Calculated properties

Formula	Space group	Case	Theory	Remark	Result
Mo diffusion along the coincidence interface of Ru(0001) with N-terminated TiN(111)	-	matched at 16:13 surface cells, rotated by 13.9°, TiN strained by 0.3% and 0.3%	RPBE	the same calculation in r2SCAN missed its lab check; an idealized interface	activation energy for diffusion along [2-1-10] (including any defect formation energy) 3.09 eV; activation energy for diffusion along [01-10] (including any defect formation energy) 3.09 eV; activation energy in the easiest direction minus the bulk value -1.81 eV; E$_{a}$,gb(min) − E$_{a}$,bulk + ΔE$_{seg}$ -2.76 eV
m-HfO$_{2}$(-111) chlorinated to 9.2 Cl per nm²	-	reaction Hf* + CNCH3(g) → Hf(CNCH3)* at a top Hf atom (originally bonded to 4 O and 3 Cl), surface unit cell of 1.31 nm²	HSE06-D3(BJ)//r2SCAN+rVV10	not checked against measurements; includes the strain of a crowded layer; may include a rearrangement of the surface	reaction energy for uptake of the ligand -1.32 eV
Ru(C6H6)(chd) adsorbed on Ru(10-15) precovered with 5.9 NH per nm²	-	1.69 nm² cell, chd: 1,3-cyclohexadiene	optB88-vdW//rev-vdW-DF2	the same calculation in rev-vdW-DF2 missed its lab check on clean surfaces; the layer rearranges into a higher form than its reference, and a lower one may exist; an adsorbate's ring lies on the surface, and has nearly left its metal; an adsorbed state may be short-lived; the search may have missed a lower arrangement of the layer	change in E$_{ads}$ with respect to the pristine surface (positive = less strongly bound) 1.67 eV
wurtzite GaN	P6$_{3}$mc	La$_{Ga}$ center, q = +1, 1 unpaired spin, defect density 1e20 cm⁻³, without phonon-carrier scattering	PBEsol (partly with r2SCAN force constants) + T-matrix and Boltzmann transport	the same calculation in r2SCAN missed its lab check on dopants that give free carriers; the defect's scattering is probably a little low; leaves out scattering by the defect's spin or reorientation; rough, as its electronic state depends on the k-points; sensitive to a small gap between the defect's levels	mean defect scattering rate of 1 THz phonons 1.4 ns⁻¹; mean defect scattering rate of 1.5 THz phonons 85 ns⁻¹; mean defect scattering rate of 2 THz phonons 160 ns⁻¹; mean defect scattering rate of 3 THz phonons 66 ns⁻¹; mean defect scattering rate of 4 THz phonons 55 ns⁻¹; mean defect scattering rate of 6 THz phonons 57 ns⁻¹
additional lithium atom in the amorphous TaB$_{2}$ matrix	-	initial guess: largest voids, structure relaxed, mean across sites	r2SCAN	a learned potential made the glass	q$_{Bader}$(Li) at the energy minimum 0.82 e; Bader volume of Li at rest 2.5 Å³; local magnetic moment of Li in the relaxed position 0 Bohr magnetons; separation of the lithium atom from its closest neighbor in the relaxed state 2.02 Å
zinc-blende SiGe	F-43m	Pd on Si's site, an ordered alloy, charge -1, spin 1/2, about C1 symmetry, nucleus: Si with 4 Ge at 2.40 to 2.41 Å, 3.99 Å from the atom with the most spin, mean of 2 alike	HSE06	not the lowest state that a search found; the ground state is unsure; sensitive to the k-mesh; rough, as it's sensitive to the k-mesh; the isotropic part lacks core polarization	²⁹Si Fermi contact term -23.1 MHz; ²⁹Si dipolar hyperfine coupling T (A∥ = a$_{iso}$ + 2T) -3.04 MHz
adsorbed Si$_{2}$H$_{6}$ on Si-terminated NbSi$_{2}$(10-12) carrying 9.1 pre-adsorbed Cl per nm²	-	1.53 nm² surface supercell	optB88-vdW//rev-vdW-DF2	the same calculation in rev-vdW-DF2 missed its lab check on clean surfaces; the surface itself rearranges; the layer rearranges into a lower form than its reference; an adsorbed state may be short-lived; it may split as it lands; the layer has a lower arrangement that the search missed; the search may have missed a lower arrangement of the layer; may include a further rebuilding of the surface	ΔE$_{ads}$ (negative for stable adsorption) -0.44 eV
transition state in the aqueous cleavage of the Si-Si bond of Si(SiH3)3-SiH3 (a cluster model of silicon) by HF with H3O⁺	-	3 further explicit waters, etchant at 1 mol/L, its parts already together, direct path with no adduct; at this point: Si-F forms, Si-Si breaks and 3 H transfers	B3LYP-D4/C-PCM	-	Si(central)–Si(leaving) bond length 3.319 Å; imaginary frequency magnitude 219 1/cm; length of the forming Si–F bond 1.707 Å; ∠(forming bond, bond to LG) 177 deg
amorphous In-Zn-O with In:Zn = 1:2	-	O atom (neighbours Zn at 1.91 Å (which has 4 O), Zn at 1.92 Å (4 O), Zn at 1.92 Å (4 O), Zn at 2.10 Å (4 O); 2.66 Å from the defect) at an O vacancy with one H 2.9 Å away (charge -1; as H on metal; the missing O was bonded to 4 Zn; the metals nearest to the vacant site are Zn at 1.5 Å, Zn at 1.6 Å, Zn at 1.8 Å, Zn at 2.3 Å and Zn at 3.2 Å)	HSE06 ΔSCF on r2SCAN geometries	not checked against measurements; a learned potential made the glass; it may ionize in a larger cell; metals trap two of the electrons, and in HSE06 such forms are almost never as stable as charge +1; without the cell's charged background, about 0.2 eV higher per unit of positive charge	O 1s XPS binding energy shift vs. the mean over O atoms in the defect-free film -0.35 eV
bixbyite In$_{2}$O$_{3}$	Ia-3	Ag$_{In}$ center, defect charge -1, S = 1/2, In position (6 × O, d$_{avg}$ = 2.19 Å), ~C2 point symmetry	DD-PBE0 on HSE06 geometries	-	spin population summed over all Ag atoms 0.51 electrons; spin population summed over all In atoms -0.01 electrons; spin population summed over all O atoms 0.50 electrons
regular C-C bond near the SiO$_{2}$/4H-SiC interface (polar faces, model 4)	-	1.1 Å into the 4H-SiC from interface 1, the Si face, (0001), of 4H-SiC against SiO2, total charge 0, reaction: C-C + H2S → C-SH + H-C	r2SCAN + transition-state theory with a kT/h prefactor	one path at one site in one model; an end point may not be fully relaxed; more than one step, with one saddle converged; not checked against measurements	log10 of the zero-point-energy-corrected forward reaction frequency in Hz (s⁻¹) at 125 °C -24.7; log10 of the zero-point-energy-corrected forward reaction frequency in Hz (s⁻¹) at 400 °C -9.1
tetragonal O$_{3}$SrTi	I4/mcm	Ni$_{Ti}$ center, spin magnetic moments of 0 and 1 μB in charge states 0 and -1, respectively	HISS	one charge is never the lowest (negative U); the carrier changes its orbital on the way; depends on the cell's size; may include a distortion of the host itself; such barriers missed their lab check, and real ones can be far lower	Marcus barrier for electron capture in charge state 0 0.54 eV; classical thermal barrier for hole capture from the 1D configuration-coordinate model, starting charge state -1 0.01 eV; non-radiative hole-capture barrier by Marcus theory, starting from charge state -1 0.02 eV